Computed values

We ran r2SCAN+rVV10 on r2SCAN geometries on one impact of a neutral 50 eV Ar atom on fluorinated (-111)-oriented surface of monoclinic-phase HfO₂ with fluorine at 18.3 atoms per square nanometre (impinging along the normal 0.1 Å from the top atom (F), path 0.08 Å from F raised 1.8 Å above the top and 0.69 Å from Hf at the top, 0 K substrate, snapshot at maximum force on the projectile) (remark: not checked against measurements; one trajectory, not a mean) and found that its E_pot relative to the resting slab plus the isolated projectile is 22.67 eV.
We ran RPBE on r2SCAN geometries on one impact of a neutral 25 eV Ar atom on a-SiO₂ with 2.1 OSi(CH3)3 and 2.1 OH per nm² (normal incidence, impact parameter 1.65 Å to H (1.5 Å above the top) and 0.92 Å to O (1.2 Å below the top), slab at 0 K, at the instant of peak force on the projectile) (remark: not checked against measurements; one trajectory, not a mean; a learned potential made the glass) and found that its E_pot relative to the resting slab plus the isolated projectile is 7.57 eV.
We ran PBEsol on r2SCAN geometries on one impact of a neutral 25 eV Ne atom on (100)-oriented silicon with 13.5 × 10¹⁴ fluorine atoms/cm² added to its bare p(2×2) asymmetric-dimer surface (normal incidence, impact parameter 0.72 Å to F (1.0 Å above the top) and 1.81 Å to Si (0.2 Å below the top), slab at 0 K, at the instant of peak force on the projectile) (remark: not checked against measurements; one trajectory, not a mean) and found that its E_pot relative to the resting slab plus the isolated projectile is 9.09 eV.
We ran PBEsol on r2SCAN geometries on one impact of a neutral 15 eV Ar atom on half-monolayer O on Mo(110), (2×1) structure with O in threefold-coordinated hollow sites (incident along the surface normal, impact point 0.1 Å from the centre of the widest gap among the topmost atoms, path 1.57 Å from Mo at 0.1 Å below the top and 1.60 Å from Mo at 0.1 Å below the top, substrate at 0 K, snapshot at maximum force on the projectile) (remark: not checked against measurements; one trajectory, not a mean) and found that its E_pot relative to the resting slab plus the isolated projectile is 9.43 eV.